orthorhombic BaCaCu₄Si₄N₂ (Cmmm, no. 65)
functional: r2SCAN
remark: doubtful: the cell and its end members may not have kept one structure
energy of mixing ΔE_mix (reference states: CaCu₂Si₂N and BaCu₂Si₂N, both in space group I4/mmm): 21.67 meV/atom